Relaxed structures from a DFT study of F on O's site next to a vacancy of O in La2O3 (P-3m1); on the O site with 6 La at a mean 2.73 Å and the O site with 4 La at a mean 2.39 Å

They can include metastable forms, forms that only their symmetry keeps from distorting, and reference structures, such as a clean host or a free molecule. Many lattices were held, and may come from another functional. Learned potentials proposed many of the starting structures, and made any amorphous part.

A supercell with the defect (1 F, 48 La and 70 O atoms, charge -1, net moment 2 μB), relaxed in HSE06:
119
Lattice="0 13.6321 0 11.8057 -6.816 0 0 -6.816 -12.254" pbc="T T T"
O 9.738 -10.182 -12.226
O 3.974 -6.867 -12.203
O 7.89 -6.794 -12.229
O 11.804 -6.668 -12.187
O 2.068 -3.365 -12.226
O 5.92 -3.433 -12.223
O 9.856 -3.376 -12.245
O 7.832 -0.051 -12.201
O 3.917 0.022 -12.229
O 1.948 3.442 -12.244
O 5.886 3.383 -12.223
F -0.001 6.624 -12.204
La 9.825 -7.923 -10.762
La 3.925 -4.542 -10.753
La 0 -4.449 -10.782
La 1.981 -1.108 -10.762
La 7.881 2.274 -10.753
La 5.908 -7.96 -10.739
La 7.846 -4.562 -10.721
La 9.774 -1.185 -10.705
La 5.898 -1.143 -10.739
La 0 2.27 -10.717
La 3.96 2.254 -10.721
La 2.031 5.631 -10.706
O 1.917 -5.704 -10.157
O 9.889 1.112 -10.156
O 7.871 -9.084 -10.078
O 5.895 -5.691 -10.072
O 9.825 -5.655 -10.051
O 3.935 -2.268 -10.078
O 7.854 -2.295 -10.052
O 0 -2.238 -10.124
O 5.91 1.125 -10.072
O 1.98 1.161 -10.052
O 3.951 4.522 -10.053
O -0.001 4.578 -10.064
O 5.91 -7.957 -8.296
O 9.837 -7.941 -8.317
O 3.908 -4.553 -8.329
O 7.849 -4.556 -8.277
O 0 -4.502 -8.335
O 1.968 -1.125 -8.318
O 5.895 -1.141 -8.296
O 9.817 -1.144 -8.298
O 0 2.288 -8.261
O 3.956 2.26 -8.277
O 7.897 2.263 -8.329
O 1.988 5.672 -8.299
La 3.925 -2.276 -7.654
La 0 -2.241 -7.655
La 9.867 1.14 -7.672
La 7.881 4.54 -7.654
La 1.938 7.956 -7.672
La 5.876 -5.69 -7.639
La 9.826 -5.676 -7.629
La 7.848 -2.285 -7.613
La 1.979 1.139 -7.629
La 5.929 1.126 -7.639
La 3.958 4.532 -7.614
La 0 4.569 -7.636
O 0.001 6.893 -6.239
O 7.876 -6.833 -6.129
O 1.966 -3.416 -6.147
O 5.862 -3.408 -6.142
O 9.76 -3.391 -6.13
O 0.001 -0.089 -6.141
O 3.928 -0.017 -6.13
O 7.844 0.012 -6.144
O 2.046 3.425 -6.129
O 5.942 3.408 -6.141
O 9.839 3.4 -6.147
O 3.961 6.828 -6.145
La 0 9.059 -4.651
La 9.861 -7.959 -4.607
La 3.929 -4.543 -4.615
La 7.888 -4.528 -4.604
La 9.798 -1.161 -4.594
La 1.944 -1.142 -4.607
La 5.865 -1.122 -4.604
La 0 2.321 -4.623
La 3.917 2.289 -4.604
La 7.876 2.272 -4.615
La 2.007 5.655 -4.594
La 5.941 5.694 -4.604
O 0 4.639 -4.092
O 9.836 -5.722 -3.988
O 7.811 -2.257 -3.97
O 1.97 1.095 -3.987
O 5.911 1.14 -3.963
O 9.837 1.133 -3.979
O 3.995 4.56 -3.97
O 1.969 7.949 -3.978
O 5.894 7.957 -3.963
O 0 11.32 -3.954
O 3.913 -2.269 -3.937
O 7.893 4.546 -3.938
O 7.806 -4.573 -2.172
O 5.905 -1.14 -2.155
O 9.85 -1.094 -2.161
O 4 2.244 -2.172
O 7.888 2.278 -2.167
O 1.954 5.723 -2.161
O 5.901 5.676 -2.155
O 0 9.08 -2.204
O 3.917 9.095 -2.166
O 1.938 -1.109 -2.133
O 9.867 5.706 -2.134
La 9.784 -5.614 -1.59
La 2.023 1.202 -1.589
La 0 4.426 -1.61
La 0 11.298 -1.551
La 3.93 -2.258 -1.51
La 7.923 -2.298 -1.539
La 5.946 1.123 -1.515
La 9.856 1.132 -1.52
La 3.883 4.519 -1.539
La 7.875 4.557 -1.51
La 1.949 7.948 -1.52
La 5.86 7.939 -1.515

A supercell with the defect (1 F, 48 La and 70 O atoms, charge -1, net moment 4 μB), relaxed in HSE06:
119
Lattice="0 13.6321 0 11.8057 -6.816 0 0 -6.816 -12.254" pbc="T T T"
O 9.771 -10.15 -12.22
O 3.983 -6.873 -12.206
O 7.896 -6.805 -12.226
O 5.891 -3.433 -12.237
O 9.85 -3.385 -12.235
O 2.033 -3.335 -12.221
O 7.825 -0.057 -12.206
O 3.91 0.011 -12.227
O 0 0.098 -12.218
O 1.956 3.43 -12.235
O 5.915 3.383 -12.237
F 0.002 6.639 -12.239
La 9.824 -7.931 -10.751
La 3.923 -4.544 -10.764
La 0 -4.433 -10.759
La 1.982 -1.115 -10.751
La 7.884 2.272 -10.764
La 5.912 -7.958 -10.744
La 7.854 -4.565 -10.727
La 9.769 -1.187 -10.718
La 5.895 -1.142 -10.744
La 0 2.277 -10.728
La 3.953 2.251 -10.727
La 2.037 5.629 -10.717
O 1.916 -5.702 -10.166
O 9.89 1.114 -10.166
O 7.874 -9.088 -10.074
O 5.898 -5.688 -10.08
O 9.832 -5.657 -10.055
O 3.932 -2.272 -10.075
O 7.853 -2.299 -10.063
O 0 -2.229 -10.084
O 5.908 1.128 -10.081
O 1.974 1.159 -10.055
O 3.954 4.517 -10.063
O 0.001 4.575 -10.081
O 5.905 -7.958 -8.303
O 9.836 -7.94 -8.296
O 3.906 -4.558 -8.337
O 7.853 -4.554 -8.282
O 0 -4.506 -8.317
O 1.97 -1.125 -8.297
O 5.902 -1.142 -8.304
O 9.813 -1.142 -8.312
O 0 2.288 -8.264
O 3.953 2.262 -8.283
O 7.9 2.257 -8.337
O 1.993 5.674 -8.312
La 9.858 1.137 -7.674
La 1.948 7.953 -7.674
La 5.879 -5.692 -7.645
La 9.826 -5.674 -7.63
La 3.93 -2.278 -7.648
La 7.852 -2.284 -7.622
La 0 -2.243 -7.634
La 1.981 1.142 -7.63
La 5.927 1.124 -7.646
La 3.954 4.533 -7.622
La 7.876 4.538 -7.648
La 0 4.565 -7.644
O 0.001 6.856 -6.215
O 7.845 -6.834 -6.139
O 1.974 -3.431 -6.146
O 5.86 -3.408 -6.145
O 9.79 -3.382 -6.143
O 0.001 -0.042 -6.127
O 3.961 -0.019 -6.141
O 7.851 0.013 -6.148
O 2.016 3.434 -6.143
O 5.946 3.408 -6.146
O 9.832 3.385 -6.146
O 3.955 6.829 -6.147
La 9.864 -7.94 -4.589
La 3.923 -4.541 -4.614
La 7.87 -4.527 -4.607
La 9.816 -1.167 -4.6
La 1.942 -1.124 -4.589
La 5.873 -1.12 -4.608
La 0 2.28 -4.628
La 3.937 2.289 -4.606
La 7.883 2.274 -4.614
La 1.99 5.65 -4.6
La 5.934 5.697 -4.608
La 0 9.053 -4.648
O 9.783 -5.696 -4.027
O 7.826 -2.257 -3.968
O 2.024 1.12 -4.027
O 5.914 1.143 -3.956
O 9.84 1.126 -3.973
O 0 4.602 -4.047
O 3.98 4.559 -3.968
O 1.966 7.942 -3.973
O 5.892 7.959 -3.956
O 0 11.306 -3.968
O 3.92 -2.267 -3.945
O 7.887 4.549 -3.945
O 7.845 -4.583 -2.163
O 5.915 -1.138 -2.159
O 9.855 -1.101 -2.168
O 3.961 2.234 -2.163
O 7.883 2.273 -2.163
O 1.951 5.714 -2.168
O 5.892 5.678 -2.159
O 0 9.087 -2.196
O 3.924 9.09 -2.163
O 1.98 -1.126 -2.131
O 9.826 5.69 -2.131
La 9.862 -5.611 -1.6
La 1.943 1.205 -1.599
La 0 4.465 -1.579
La 0 11.327 -1.577
La 3.944 -2.26 -1.513
La 7.92 -2.298 -1.535
La 5.923 1.127 -1.516
La 9.852 1.132 -1.521
La 3.886 4.518 -1.535
La 7.862 4.556 -1.513
La 1.954 7.948 -1.521
La 5.883 7.943 -1.516
